formula; space group; theory; formation enthalpy [eV per atom]
yttrium zinc phosphide YZn₃P₃; P6₃/mmc; DFT (r2SCAN); -0.75
Zn₄P₂BrCl; I4̄2m; DFT (r2SCAN); -0.61
gold titanium nitride Au₉Ti₂₄N₁₆; Cm; DFT (r2SCAN); -1.44
TaPt6Cu2; P-31m; DFT (r2SCAN); -0.31
rhodium vanadium oxide RhVO₄; Cmcm; hybrid DFT (HSE06); -1.79
NaAgGeF₆; P321; hybrid DFT (HSE06); -2.40
2H-BaMnO3; P63/mmc; r²SCAN+U; -2.54
CaBiO₂Cl; Cmcm; r²SCAN+rVV10; -2.27